{"compound": "Pt4Ag2Au5", "space_group": "P-1", "method": "r2SCAN", "electrons per atom (filled shells, Pt 5d)": 9.1, "band centre from the Fermi level (filled shells, Pt 5d) [eV]": -2.69, "electrons per atom (filled shells, Ag 4d)": 9.8, "band centre from the Fermi level (filled shells, Ag 4d) [eV]": -4.40, "electrons per atom (filled shells, Au 5d)": 9.7, "band centre from the Fermi level (filled shells, Au 5d) [eV]": -4.22}
{"compound": "Au6GaGe2", "space_group": "C2/m", "method": "r2SCAN", "electrons per atom (filled shells, Au 5d)": 9.6, "band centre from the Fermi level (filled shells, Au 5d) [eV]": -4.68, "electrons per atom (filled shells, Ga 4s)": 1.3, "band centre from the Fermi level (filled shells, Ga 4s) [eV]": -6.77, "electrons per atom (filled shells, Ga 4p)": 2.2, "band centre from the Fermi level (filled shells, Ga 4p) [eV]": -4.53}
{"compound": "PS5Cl", "space_group": "P1", "method": "r2SCAN+rVV10", "electrons per atom (filled shells, P 3p)": 2.7, "electrons per atom (filled shells, S 3p)": 4.2, "band centre from the valence band top (filled shells, S 3p) [eV]": -2.82, "electrons per atom (filled shells, Cl 3p)": 5.2, "band centre from the valence band top (filled shells, Cl 3p) [eV]": -3.42}
{"compound": "phospham (PN2H)", "space_group": "P2_12_12_1", "method": "r2SCAN", "electrons per atom (filled shells, P 3p)": 1.5, "band centre from the valence band top (filled shells, P 3p) [eV]": -6.84, "electrons per atom (filled shells, N 2p)": 4.4, "band centre from the valence band top (filled shells, N 2p) [eV]": -3.91, "electrons per atom (filled shells, H 1s)": 0.4, "band centre from the valence band top (filled shells, H 1s) [eV]": -7.29}
{"compound": "Ca6Ge2NF", "space_group": "Fm-3m", "method": "r2SCAN", "electrons per atom (filled shells, F 2p)": 5.8, "band centre from the valence band top (filled shells, F 2p) [eV]": -8.93}
{"compound": "SrPtAl9", "space_group": "P6_3/mmc", "method": "r2SCAN", "electrons per atom (filled shells, Pt 5d)": 9.0, "band centre from the Fermi level (filled shells, Pt 5d) [eV]": -5.27, "electrons per atom (filled shells, Al 3p)": 2.2, "band centre from the Fermi level (filled shells, Al 3p) [eV]": -3.86}
{"compound": "LaAu9Zn3", "space_group": "C2/m", "method": "r2SCAN", "electrons per atom (filled shells, La 5d)": 2.3, "band centre from the Fermi level (filled shells, La 5d) [eV]": -3.36, "electrons per atom (filled shells, La 4f)": 0.2, "band centre from the Fermi level (filled shells, La 4f) [eV]": -2.64, "electrons per atom (filled shells, Au 5d)": 9.7, "band centre from the Fermi level (filled shells, Au 5d) [eV]": -4.67}
{"compound": "SrCa2YSe4", "space_group": "P2/m", "method": "r2SCAN+rVV10", "electrons per atom (filled shells, Y 4d)": 2.0, "electrons per atom (filled shells, Se 4p)": 5.2, "band centre from the Fermi level (filled shells, Se 4p) [eV]": -4.48}
{"compound": "Ba2Pd4AuSn3", "space_group": "P-4m2", "method": "r2SCAN", "electrons per atom (filled shells, Ba 5p)": 6.0, "band centre from the Fermi level (filled shells, Ba 5p) [eV]": -13.47, "electrons per atom (filled shells, Pd 4d)": 9.4, "band centre from the Fermi level (filled shells, Pd 4d) [eV]": -2.96, "electrons per atom (filled shells, Au 5d)": 9.8, "band centre from the Fermi level (filled shells, Au 5d) [eV]": -4.09}
{"compound": "Nb5PdAu4", "space_group": "P4/mmm", "method": "r2SCAN", "electrons per atom (filled shells, Nb 4d)": 4.3, "band centre from the Fermi level (filled shells, Nb 4d) [eV]": -2.24, "electrons per atom (filled shells, Pd 4d)": 9.1, "band centre from the Fermi level (filled shells, Pd 4d) [eV]": -3.75, "electrons per atom (filled shells, Au 5d)": 9.5, "band centre from the Fermi level (filled shells, Au 5d) [eV]": -5.44}
{"compound": "Gd6RuSi2S14", "space_group": "P3", "method": "r2SCAN", "electrons per atom (filled shells, Gd 5d)": 1.8, "electrons per atom (filled shells, Gd 4f)": 7.1, "band centre from the valence band top (filled shells, Gd 4f) [eV]": -5.19, "electrons per atom (filled shells, Ru 4d)": 7.0, "band centre from the valence band top (filled shells, Ru 4d) [eV]": -1.62, "electrons per atom (filled shells, Si 3p)": 2.2}
{"compound": "ThHg2Cd", "space_group": "Fm-3m", "method": "r2SCAN", "electrons per atom (filled shells, Th 6d)": 3.6, "band centre from the Fermi level (filled shells, Th 6d) [eV]": -2.68, "electrons per atom (filled shells, Th 5f)": 0.6, "band centre from the Fermi level (filled shells, Th 5f) [eV]": -1.52, "electrons per atom (filled shells, Hg 5d)": 9.8, "band centre from the Fermi level (filled shells, Hg 5d) [eV]": -7.94}
{"compound": "ZrMn2BC", "space_group": "Cmcm", "method": "r2SCAN", "electrons per atom (filled shells, Zr 4d)": 2.9, "electrons per atom (filled shells, Mn 3d)": 5.7, "band centre from the Fermi level (filled shells, Mn 3d) [eV]": -2.94, "electrons per atom (filled shells, B 2p)": 2.7, "band centre from the Fermi level (filled shells, B 2p) [eV]": -3.78, "electrons per atom (filled shells, C 2p)": 3.3}
{"compound": "KFe(SO5)(SO4)", "space_group": "P21/m", "method": "r2SCAN+U", "electrons per atom (filled shells, O 2p)": 4.8, "band centre from the valence band top (filled shells, O 2p) [eV]": -4.15}
{"compound": "ScNb2Al4", "space_group": "I4/mmm", "method": "r2SCAN", "electrons per atom (filled shells, Sc 3d)": 1.8, "band centre from the Fermi level (filled shells, Sc 3d) [eV]": -1.38, "electrons per atom (filled shells, Nb 4d)": 4.5, "band centre from the Fermi level (filled shells, Nb 4d) [eV]": -1.90, "electrons per atom (filled shells, Al 3p)": 2.2, "band centre from the Fermi level (filled shells, Al 3p) [eV]": -2.79}
{"compound": "Ti4MoC5", "space_group": "R-3m", "method": "r2SCAN", "electrons per atom (filled shells, Ti 3d)": 2.7, "band centre from the Fermi level (filled shells, Ti 3d) [eV]": -3.57, "electrons per atom (filled shells, Mo 4d)": 4.9, "electrons per atom (filled shells, C 2p)": 3.3, "band centre from the Fermi level (filled shells, C 2p) [eV]": -3.72}
{"compound": "La5Co2Al2", "space_group": "Pbam", "method": "r2SCAN", "electrons per atom (filled shells, La 5d)": 2.4, "band centre from the Fermi level (filled shells, La 5d) [eV]": -1.60, "electrons per atom (filled shells, La 4f)": 0.2, "band centre from the Fermi level (filled shells, La 4f) [eV]": -1.18, "electrons per atom (filled shells, Co 3d)": 7.9, "band centre from the Fermi level (filled shells, Co 3d) [eV]": -1.59}
{"compound": "Sr2Pt3AuIn4", "space_group": "P-4m2", "method": "r2SCAN", "electrons per atom (filled shells, Pt 5d)": 9.2, "band centre from the Fermi level (filled shells, Pt 5d) [eV]": -3.02, "electrons per atom (filled shells, Au 5d)": 9.7, "band centre from the Fermi level (filled shells, Au 5d) [eV]": -4.95, "electrons per atom (filled shells, In 5s)": 1.3, "band centre from the Fermi level (filled shells, In 5s) [eV]": -5.76}
{"compound": "C22H17As", "space_group": "P2_1", "method": "r2SCAN+rVV10", "electrons per atom (filled shells, C 2p)": 3.1, "band centre from the valence band top (filled shells, C 2p) [eV]": -5.42, "electrons per atom (filled shells, H 1s)": 0.7, "band centre from the valence band top (filled shells, H 1s) [eV]": -6.17, "electrons per atom (filled shells, As 4s)": 1.5, "band centre from the valence band top (filled shells, As 4s) [eV]": -9.40}
{"compound": "Ru2SbTe3", "space_group": "Pm", "method": "r2SCAN", "electrons per atom (filled shells, Ru 4d)": 7.5, "band centre from the Fermi level (filled shells, Ru 4d) [eV]": -2.12, "electrons per atom (filled shells, Sb 5s)": 1.7, "band centre from the Fermi level (filled shells, Sb 5s) [eV]": -9.26, "electrons per atom (filled shells, Sb 5p)": 3.2, "band centre from the Fermi level (filled shells, Sb 5p) [eV]": -3.06}
{"compound": "Am(BH4)2", "space_group": "Fdd2", "method": "r2SCAN", "electrons per atom (filled shells, H 1s)": 0.9, "band centre from the valence band top (filled shells, H 1s) [eV]": -6.55}
{"compound": "BaCoP2O7", "space_group": "P2_1/c", "method": "r2SCAN+U", "electrons per atom (filled shells, Ba 5p)": 5.9, "band centre from the valence band top (filled shells, Ba 5p) [eV]": -10.37, "electrons per atom (filled shells, Co 3d)": 7.2, "band centre from the valence band top (filled shells, Co 3d) [eV]": -2.45, "electrons per atom (filled shells, P 3p)": 1.1, "band centre from the valence band top (filled shells, P 3p) [eV]": -5.67}
{"compound": "Ca6Ag2Al", "space_group": "Fmmm", "method": "r2SCAN", "electrons per atom (filled shells, Ag 4d)": 9.9, "band centre from the Fermi level (filled shells, Ag 4d) [eV]": -4.93, "electrons per atom (filled shells, Al 3p)": 3.6, "band centre from the Fermi level (filled shells, Al 3p) [eV]": -1.18}
{"compound": "C13H14O3S2", "space_group": "P2_1", "method": "r2SCAN+rVV10", "electrons per atom (filled shells, S 3p)": 2.6, "band centre from the valence band top (filled shells, S 3p) [eV]": -4.28}